{"compound": "monoclinic In4As2NP", "space_group": "Cm", "method": "DFT (r2SCAN)", "average volume per atom [Å³ per atom]": 24}
{"compound": "tetragonal ordered Cs0.5K1.5Se", "space_group": "P-4m2", "method": "DFT-PBEsol", "average volume per atom [Å³ per atom]": 40}
{"compound": "monoclinic Ag2InSnSb2", "space_group": "Cm", "method": "DFT-PBEsol", "crystal density [g cm⁻³]": 8.339, "average nearest-neighbor distance [Å]": 2.940, "mean bond length at the In site for 15-fold coordination [Å]": 3.401, "mean bond length at the Sn site for 15-fold coordination [Å]": 3.401}
{"compound": "orthorhombic GaAlB2P4", "space_group": "Amm2", "system": "-3% biaxial strain in the (001) plane", "method": "revM06", "calculated energy band gap [eV]": 2.2}
{"compound": "3R-WS2", "space_group": "R3m", "system": "+2.4% uniaxial strain along [1-100]", "method": "HSE06+D3(BJ)", "calculated energy band gap [eV]": 1.5, "experiment": "unstrained WS2 (3R, R3m): optical gap = 2.07 eV"}
{"compound": "orthorhombic Hf2TaNbC4", "space_group": "Pmm2", "method": "DFT-PBEsol", "density of states within about 0.2 eV of the Fermi energy [states/eV per atom]": 0.288, "G_H [GPa]": 211.3, "aggregate Young's modulus Y (VRH) [GPa]": 510.1, "Poisson's ratio (Voigt–Reuss–Hill average)": 0.207, "speed of sound (longitudinal, polycrystalline) [km s⁻¹]": 6.847, "polycrystalline shear wave velocity [km s⁻¹]": 4.161}
{"compound": "MgZn2Te3", "space_group": "P-4m2", "method": "DFT-PBEsol", "average volume per atom [Å³ per atom]": 30}
{"compound": "orthorhombic V3MoSi2", "space_group": "Cmmm", "method": "mBEEF", "remark": "doubtful: it includes the strain energy of another functional's geometry", "formation energy [eV atom⁻¹]": -0.3}
{"compound": "tetragonal V2Mo", "space_group": "I4/mmm", "method": "vdW-DF-cx", "remark": "doubtful: it includes the strain energy of another functional's geometry", "formation energy [eV atom⁻¹]": -0.1}
{"compound": "Sc2GaN3", "space_group": "Immm", "system": "+1.2% biaxial strain in the (001) plane", "method": "SG4", "energy relative to the unstrained structure [meV/atom]": 4.230, "mean in-plane normal stress in the tension-positive convention [GPa]": 5.457}
{"compound": "tetragonal RbKCa2As2", "space_group": "P4mm", "method": "PET-OMat-S (machine-learned potential)", "wavenumber of the lowest-lying optical phonon at the Brillouin zone centre (negative if imaginary) [1/cm]": 44.70, "lattice thermal conductivity (κ_xx + κ_yy + κ_zz)/3 at 300 K [W/mK]": 0.844, "κ_L perpendicular to c at 300 K [W/mK]": 1.053, "phonon thermal conductivity along the c-axis at 300 K [W/mK]": 0.425, "directionally averaged lattice thermal conductivity at 300 K without isotope scattering [W/mK]": 0.852}
{"compound": "monoclinic bismuth niobate (BiNbO4)", "space_group": "C2", "method": "hybrid DFT (HSE06)", "crystal density [g cm⁻³]": 6.534, "average nearest-neighbor distance [Å]": 1.928, "lattice constant a [Å]": 6.034, "cell length c [Å]": 5.854, "∠(a, c) of the conventional cell [deg]": 111.7, "average distance from the Nb site to its 4 nearest neighbors [Å]": 1.894, "experiment": "BiNbO4 (phase not stated): density = 7.297 g/cm³ (from XRD lattice parameters)"}
{"compound": "CsPbSbBr6", "space_group": "P312", "method": "MACE-MPA-0 (machine-learned potential)", "elastic stiffness coefficient c44 [GPa]": 2.66, "Poisson's ratio (Voigt–Reuss–Hill average)": 0.355, "speed of sound (longitudinal, polycrystalline) [km s⁻¹]": 1.720, "polycrystalline shear wave velocity [km s⁻¹]": 0.815, "elastic-constant Debye temperature T_D [K]": 75.56}
{"compound": "orthorhombic scandium monogermanide (ScGe)", "space_group": "Cmcm", "method": "HISS", "remark": "without LO-TO splitting", "highest Γ-point phonon frequency [1/cm]": 278}
{"compound": "SiSe2", "space_group": "I-42d", "method": "DFT (r2SCAN)", "elastic stiffness coefficient c33 [GPa]": 43.24, "elastic stiffness coefficient c44 [GPa]": 29.31, "Poisson's ratio (Voigt–Reuss–Hill average)": 0.215, "speed of sound (longitudinal, polycrystalline) [km s⁻¹]": 3.505, "polycrystalline shear wave velocity [km s⁻¹]": 2.111, "elastic-constant Debye temperature T_D [K]": 233.4}
{"compound": "orthorhombic In4GaP3Bi2", "space_group": "Imm2", "method": "DFT-PBEsol", "average volume per atom [Å³ per atom]": 29}
{"compound": "tetragonal ZrHf2Ru", "space_group": "P4mm", "method": "r²SCAN+SOC", "density of states within about 0.2 eV of the Fermi energy [states/eV per atom]": 0.985, "mean Fermi velocity ⟨v_F⟩ [10⁵ m/s]": 3.498}
{"compound": "CrPb2", "space_group": "P6222", "method": "DFT-PBEsol", "remark": "not the ground state; without LO-TO splitting", "highest Γ-point phonon frequency [1/cm]": 107}
{"compound": "rhombohedral TiInSeS", "space_group": "R3m", "method": "MACE-MPA-0 (machine-learned potential)", "G_H [GPa]": 17.86, "aggregate Young's modulus Y (VRH) [GPa]": 46.21, "elastic stiffness coefficient c11 [GPa]": 90.46, "elastic stiffness coefficient c12 [GPa]": 21.93, "elastic stiffness coefficient c13 [GPa]": 20.89, "elastic stiffness coefficient c33 [GPa]": 45.21}
{"compound": "rhombohedral Cs2RbRhF6", "space_group": "R-3", "method": "DFT-PBEsol", "crystal density [g cm⁻³]": 4.859, "average nearest-neighbor distance [Å]": 2.276, "lattice constant a [Å]": 6.527, "cell length c [Å]": 15.79, "mean bond length at the Cs site for 6-fold coordination [Å]": 3.174, "mean bond length at the Rb site for 6-fold coordination [Å]": 2.623}
{"compound": "orthorhombic Hf2PbSiO8", "space_group": "Cmm2", "method": "DFT (r2SCAN)", "crystal density [g cm⁻³]": 8.604, "average nearest-neighbor distance [Å]": 1.923, "lattice constant a [Å]": 6.641, "unit-cell parameter b [Å]": 6.682, "cell length c [Å]": 6.265, "average distance from the Pb site to its 6 nearest neighbors [Å]": 2.164}
{"compound": "Mn2IrGe", "space_group": "P4/mmm", "method": "r²SCAN+SOC", "density of states within about 0.2 eV of the Fermi energy [states/eV per atom]": 0.436, "largest local spin magnetic moment μ_spin [μB]": 3.634, "maximum on-site orbital magnetic moment (absolute value) [μB]": 0.027}
{"compound": "monoclinic GaAl3N2P2", "space_group": "Pm", "method": "DFT-PBEsol", "wavenumber of the lowest-lying optical phonon at the Brillouin zone centre (negative if imaginary) [1/cm]": 112.9}
{"compound": "monoclinic La6As2SbBi3", "space_group": "C2/m", "system": "at 1.5 GPa", "method": "DFT-PBEsol", "remark": "without LO-TO splitting", "highest Γ-point phonon frequency [1/cm]": 154}